Calculations on migration of the iridium interstitial in cubic ZrC [No. 225] with r2SCAN meta-GGA yield a q_Bader(Ir) at the transition state of -0.44 e, a transition-state iridium magnetic moment of 0 Bohr magnetons, a relaxation volume at the saddle point of 25.7 Å3, a shortest Ir-C interatomic distance at the saddle point of 1.95 angstrom and a shortest Ir-Zr interatomic distance at the saddle point of 2.20 angstrom.
With LAK on r2SCAN geometries, we obtain for MgZnO2 (Pmc2₁) with 3.12% Nb on the Zn site, 6.6×10²⁰ Nb atoms/cm³ (ordered alloy, periodically repeated neutral dopants, lattice constants fixed at the undoped r2SCAN values, no SOC) (remark: the same calculation in HSE06 missed its lab check) a Drude optical mass parallel to a for the undoped host bands rigidly filled with the same number of conduction electrons of 0.432 m₀, a rigid-band optical effective mass of the undoped host along the b axis at the same electron density of 0.449 m₀ and a conductivity effective mass along c (pristine host, rigid-band model, same electron density) of 0.442 m₀.
Calculations on the gas-phase silylation MoO2(acac)2 + SiHCl3 → MoO2(SiCl3)(acac) + Hacac (Hacac: acetylacetone (enol), acac: acetylacetonate) with ωB97M-V//ωB97X-D3(BJ) (remark: not checked against measurements; a species has a lower, rearranged form) yield a heat of reaction ΔH at 298 K of 80.8 kJ/mol, a ΔG_rxn (100 °C, 1 bar) of 69.4 kJ/mol, a ΔG_rxn (200 °C, 1 bar) of 66.9 kJ/mol, a ΔG_rxn (300 °C, 1 bar) of 64.5 kJ/mol and a ΔG_rxn (400 °C, 1 bar) of 62.3 kJ/mol.
Calculations on the etch step *Pt + *OH + HCl(g) → *Pt-Cl + H2O(g) (HCl turning OH into H2O; once the site has reacted with 1 HCl) on O-precovered Pt(111) (quarter monolayer, fcc hollows, 2×2) (1.07 nm² slab cell) with RPBE//r2SCAN+rVV10 (remark: not checked against measurements; its electronic state is in doubt) yield an initial-state adsorption energy E_ads (negative values indicate binding) of 0.17 eV, an overall reaction energy, separated reactants to separated products of -1.03 eV, a minimum ΔE_rxn over the sites sampled (separated reactants → separated products) of -0.97 eV, a reaction energy to the adsorbed products, referenced to the separated reactants, excluding desorption of -1.16 eV and a product desorption energy of 0.13 eV.
Calculations on a sulfur vacancy defect in zinc-blende ZnS (charge -2, atom: Zn with 1 Zn at 2.41 Å and 3 S at 2.44 to 2.72 Å, 1.9 Å from the defect) with r2SCAN ΔSCF (remark: such values missed their lab check, which had only other elements) yield a Zn 2p core-level shift relative to the perfect crystal of -1.41 eV, an initial-state contribution to the Zn 2p core-level shift relative to the perfect crystal of -1.20 eV and a screening contribution to the Zn 2p binding-energy shift with respect to the pristine crystal of -0.21 eV.
Calculations on Ba-substituted polar orthorhombic Hf0.5Zr0.5O2 with Ba on 3.12% of cation sites and 1.56% of the O sites vacant to compensate it ((001) film, +1% biaxial strain, Zr16Hf15BaO63 SQS cell, homogeneous polarization switching with polar and spacer layers interchanged) with DFT-LDA (remark: not checked against measurements) yield a polarization switching barrier of 42.1 meV per formula unit, a reaction energy of polarization switching, E_final − E_initial, without dopant rearrangement of 24.9 meV per formula unit and a spontaneous polarisation along c, taken as half the switched charge of 49.0 μC cm⁻².
Calculations on a freestanding 1.25-nm-thick (110)-oriented thin film of cubic OsSi [No. 221] (6 atomic layers thick, [1-10] transport direction, T = 300 K) with PBEsol on rescaled r2SCAN geometries (remark: not checked against measurements) yield a Sharvin conductance per width G_Sh/W at a Fermi-level offset of -0.2 eV of 9.51 G₀/nm, a Sharvin conductance per width G_Sh/W at a Fermi-level offset of -0.1 eV of 8.39 G₀/nm, a Sharvin conductance per width G_Sh/W at a Fermi-level offset of +0.1 eV of 6.28 G₀/nm and a Sharvin conductance per width G_Sh/W at a Fermi-level offset of +0.2 eV of 5.22 G₀/nm.
Calculations on a complex of a carbon substitutional on oxygen and a hafnium substitutional on gallium in β-Ga2O3 (charge -1, Ga position with CN 6 and d(Ga–O) = 1.94–2.08 Å, plus O position with CN 4 and d(O–Ga) = 1.87–2.08 Å) with r2SCAN meta-GGA yield a Bader atomic charge at a single Ga site (distance to defect centre: 2.6 Å) of 1.68 e, an O Bader charge (mean of 3 atoms, 3.1 Å from defect centre) of -1.31 e, an O Bader charge (mean of 2 atoms, 3.2 Å from defect centre) of -1.32 e, an O Bader charge (mean of 2 atoms, 3.8 Å from defect centre) of -1.31 e and a Bader atomic charge at a single O site (distance to defect centre: 4.0 Å) of -1.31 e.
Calculations on the reaction O-Ti(OiPr)3* → O-Ti(OH)(OiPr)2* + MeCH=CH2 (alkene elimination; following O-H* + Ti(OiPr)4 → O-Ti(OiPr)3* + iPrOH; the grafted Ti is bonded to one O and one OH of the surface) on hydroxylated anatase TiO2(001) with 4.7 terminal OH/nm² (in-plane supercell area 1.28 nm²) with r2SCAN+rVV10 yield a zero-point correction to the activation barrier from an intermediate of -0.20 eV and a zero-point vibrational energy (ZPVE) correction to the reaction energy for forming the separated products of -0.15 eV.
With r2SCAN meta-GGA, we obtain for migration of the helium interstitial in tetragonal Al3Ti [No. 139] (at the energy maximum along the (001) in-plane migration path, He 3-fold coordinated by Al) a He Bader charge of -0.25 e and a He Bader volume of 4.9 Å3.
With r2SCAN+rVV10//rev-vdW-DF2, we obtain for H2 adsorbed on Mo(110) precovered with 12.5 NH per nm² (1.12 nm² cell) (remark: the same calculation in rev-vdW-DF2 missed its lab check on clean surfaces; it may split as it lands; it binds differently on the clean surface) a ΔE_ads relative to the clean surface (positive = weaker adsorption) of 0.38 eV.
Calculations on gaseous Mo(CO)5(PF3) (name: pentacarbonyl(trifluorophosphine)molybdenum) with G0W0@ωB97X-D3(BJ)//ωB97X-D3(BJ) (remark: not checked against measurements) yield a BE of occupied level 1 (levels counted from the highest, degeneracies grouped) of 8.5 eV, a BE of occupied level 2 (levels counted from the highest, degeneracies grouped) of 12.5 eV, a BE of occupied level 3 (levels counted from the highest, degeneracies grouped) of 14.0 eV, a BE of occupied level 4 (levels counted from the highest, degeneracies grouped) of 15.2 eV, a BE of occupied level 5 (levels counted from the highest, degeneracies grouped) of 15.6 eV and a BE of occupied level 6 (levels counted from the highest, degeneracies grouped) of 15.9 eV.
Calculations on the etch step (*N)SiF3 + H2O(g) → *NH + SiF3(OH)(g) (H2O breaking the last Si-N back bond; once the site has reacted with 2 HF) on a-Si3N4 with 4.3 NH2/nm² and 4.3 NH/nm² (Si site with initial Si-F bond lengths of 1.58, 1.58 and 1.58 Å and Si-N of 1.67 Å, cleavage of the 1.67 Å bond, 1.16 nm² surface cell) with r2SCAN+rVV10 (remark: one patch of a glass that a learned potential made; one site of one small amorphous model; the surface is metastable, as it has a lower form) yield a ZPE correction to the activation energy from the adsorbed state of -0.08 eV, a ZPE correction to the transition-state energy relative to the separated reactants of 0.00 eV and a ZPE correction to E_ads (before reaction) of 0.08 eV.
Calculations on 6L MoS2 with layer sequence AbA–BcB–AbA–CaC–AbA–BcB (bottom to top) (atomic planes listed from the bottom, A/B/C for anions and a/b/c for cations) with rev-vdW-DF2 (remark: not checked against measurements; this method probably binds layers somewhat too strongly) yield a binding energy per interface between layers of 22.66 meV/Å².
Calculations on a titanium substitutional on yttrium in cubic Y2O3 [No. 206] (charge +2, spin 1/2, on the Y site with 6 O at a mean 2.28 Å, about C1 symmetry, nucleus: O with 1 Ti at 1.90 Å and 3 Y at 2.40 to 2.54 Å, 2.83 Å from the atom with the most spin) with r2SCAN on HSE06 geometries yield an electric quadrupole interaction constant eQV_zz/h of O-17 of -1.56 MHz and a net spin within the atom's Voronoi cell of 0.062 electrons.
With r2SCAN+rVV10, we obtain for zb-GaN:Li,Nb with Li on 4.17% and Nb on 4.17% of cation sites (relaxed lattice parameters and positions (zero stress), one Ga44Li2Nb2N48 SQS, no configurational averaging) an effective number of nearest neighbors of N of 3.9 and a mean bond length around N of 1.948 angstrom.
Calculations on N on O's site near the interface of SiO2 on the polar faces of GaN (1.2 Å into the amorphous SiO2 from interface 2, the N face, (000-1), of GaN against SiO2, at a site bonded to 2 Si) with HISS (remark: one site in one model; one charge is only metastable; includes a wider rearrangement of the stack; not converged with the cell's size; the same calculation in HSE06 missed its lab check) yield a +3/+2 CTL relative to the GaN VBM of -0.55 eV.
With HSE06 on r2SCAN geometries, we obtain for an O atom (bonded to 2 Ga and 1 Zn at 1.84 to 2.03 Å) in In-Ga-Zn oxide (amorphous, 1:1:4 metal atomic ratio) (quenched structure 6, no defects) (remark: such values missed their lab check; a learned potential made the glass) an oxygen-17 quadrupolar coupling C_Q of 5.98 MHz.
Calculations on a complex of a titanium substitutional on aluminum and an yttrium substitutional on aluminum in wurtzite AlN [No. 186] (charge -1, spin 1, about Cs symmetry, nucleus: Al with 4 N at 1.81 to 1.92 Å, 3.32 Å from the atom with the most spin, mean of 2 alike) with DD-PBE0 on HSE06 geometries (remark: the sign means little, as η is near 1) yield a ²⁷Al C_Q of 5.94 MHz.
Calculations on the reaction Al(C2H5)(Cp)* → Al(Cp)* + C2H5* on Al/Cu-terminated θ-CuAl2(101) with harmonic transition-state theory on optB88-vdW//rev-vdW-DF2 (remark: the same calculation in rev-vdW-DF2 missed its lab check on barriers) yield a log10(k_f/s⁻¹) at 200 °C of 6.2, a log10(k_f/s⁻¹) at 300 °C of 7.3, a log10(k_f/s⁻¹) at 400 °C of 8.0 and a 300 °C reverse rate constant per site at unit coverages, log10(k/s⁻¹) of 6.2.
Calculations on an O atom (neighbours Zn at 1.91 Å (which has 3 O), In at 2.10 Å (5 O), In at 2.10 Å (4 O); 2.87 Å from the defect) at an O vacancy (charge 0; the missing O was bonded to 2 In, 1 Ga and 1 Zn; nearest metals Zn at 1.8 Å, Ga at 1.9 Å, In at 2.6 Å, In at 2.6 Å and Ga at 3.3 Å) in low-density a-InGaZnO4 (ρ = 4.75 g/cm³) with r2SCAN with half a core hole (remark: such values missed their lab check; a learned potential made the glass) yield an O K-edge onset energy relative to that of the same atom in the defect-free cell of -0.39 eV and a shift in the center of gravity of the O K-edge absorption relative to the same atom without the defect of -0.06 eV.
With r2SCAN meta-GGA, we obtain for Hf0.5Zr0.5O2 in the polar orthorhombic Pca2_1 structure with N substituted on 3.12% and F on 3.12% of the anion sites (mechanically free, single Hf16Zr16O60N2F2 SQS, monodomain, long axis as 1, polarization as 3, sign of P taken from the fluorite reference) (remark: not checked against measurements) a stiffness tensor element c44 of 88 GPa, a stiffness tensor element c55 of 86 GPa and a stiffness tensor element c66 of 124 GPa.
Calculations on a complex of a fluorine substitutional on oxygen and a nitrogen substitutional on oxygen in hexagonal La2O3 (charge -1, spin 1/2, on the O site with 6 La at a mean 2.73 Å and the O site with 4 La at a mean 2.39 Å, about Cs symmetry, nucleus: La with 1 N at 2.30 Å and 6 O at 2.38 to 2.83 Å, 6.69 Å from the atom with the most spin) with r2SCAN on HSE06 geometries (remark: hardly checked against measurements for such a metal; this charge is never the stable one; the defect's images may have set the spin's place; the orbital term is left out, and may be large; the isotropic part lacks core polarization) yield an isotropic HFCC for lanthanum-139 of 28.0 MHz and a b(¹³⁹La) (A∥ = a_iso + 2b) of -0.62 MHz.
Calculations on Cu substituting for Si at the coincidence interface of Si-terminated CoSi2(111) with Si-terminated 3C-SiC(111) (one solute atom per 1.10 nm², matched at 9:13 surface cells, rotated by 13.9°, SiC strained by 1.5% and 1.5%) with r2SCAN meta-GGA (remark: not checked against measurements; an idealized interface, with no sites tried inside the SiC) yield an energy change on moving the solute from a substitutional site in bulk CoSi2 to the most stable segregation site of -0.41 eV.
With ωB97M-V//r2SCAN+rVV10, we obtain for Sn(NMe2)4 adsorbed on bare monoclinic HfO2(001) (0.95 intact molecules per nm²) (remark: not checked against measurements; the clean slab may have lower forms) an E_slab+ads − E_slab − E_ads,free of -4.61 eV.
With PBE0-D3(BJ)//ωB97X-D3(BJ), we obtain for gaseous Cr(CO)4(OH2) (name: aquatetracarbonylchromium) (remark: not checked against measurements) an AEA of 1.29 eV and a first VDE of the corresponding monoanion of 1.86 eV.
With RPBE on rescaled r2SCAN geometries, we obtain for a freestanding 2.97-nm-thick (110)-oriented thin film of cubic Al2Au [No. 225] (14-atomic-layer-thick film) a Fermi-level DOS per atom of 0.348 states/(eV atom).
Calculations on NbClF4 + HCl → NbCl2F3 + HF (gas-phase protonolysis) with ωB97X-D3(BJ) yield an activation entropy at 298 K and 1 bar relative to the separated reactants on the singlet surface of -149.3 J/(mol K) and a ZPE contribution to ΔH‡ relative to the separated reactants on the singlet surface of 0.7 kJ/mol.
With rev-vdW-DF2, we obtain for SiCl4 adsorbed on Si-terminated CoSi2(111) precovered with 3.4 cyclopentadienyl (Cp) per nm² (slab cell with a surface area of 1.49 nm²) (remark: the search may have missed a lower arrangement of the layer) a longest Cl–Si bond in the adsorbed species of 2.04 angstrom.
With r2SCAN meta-GGA, we obtain for an O atom (bonded to 1 In and 2 Ga; to 1 In and 3 Ga without the defect; 3.29 Å from the defect) at an O vacancy (charge 0; the missing O was bonded to 3 Ga; nearest metals Ga at 1.9 Å, Ga at 2.2 Å, Ga at 2.4 Å, Ga at 2.6 Å and Ga at 3.9 Å) in amorphous oxide of In and Ga in the atomic ratio 1:5 (remark: not checked against measurements; a learned potential made the glass; with the core hole its sign may differ) an initial-state O 1s core-level binding energy shift relative to the O average in the defect-free film of -0.30 eV and a ΔE_B(O 1s, initial state) with respect to the same site in the defect-free cell of -0.42 eV.
With HSE06 hybrid DFT, we obtain for a vanadium substitutional on zirconium in monoclinic ZrO2 (charge 0, spin 1/2, about C1 symmetry, nucleus: O with 1 V at 1.90 Å and 2 Zr at 2.09 to 2.10 Å, 1.9 Å from the atom with the most spin) an isotropic part of the ¹⁷O hyperfine tensor of 3.72 MHz, an anisotropic part b of the ¹⁷O hyperfine interaction (A∥ = a_iso + 2b) of -4.37 MHz, an electric quadrupole interaction constant eQV_zz/h of O-17 of -2.17 MHz, a η of 0.49, a net spin within the atom's Voronoi cell of 0.001 electrons and a spin-up minus spin-down s occupation in the atom's PAW sphere of -0.001 electrons.
With r2SCAN ΔSCF on r2SCAN+rVV10 geometries, we obtain for a surface Ti atom (bonded to 8 Si, and to C of the adsorbate; 0.1 Å above the adsorbate-free surface's top heavy atom) beside intact adsorbed BMe3 on pristine (001) facet of C54-type TiSi2 (0.64 nm⁻² coverage) (remark: its lab check passed, but had no case like this; the thin slab distorts; the surface is metastable, as it has a lower form; its calibration, in a metal, may not carry over; a bond of the surface opens) a binding energy of the Ti 2p3/2 photoemission line (zero at the Fermi level, calibrated using one measured line) of 454.14 eV.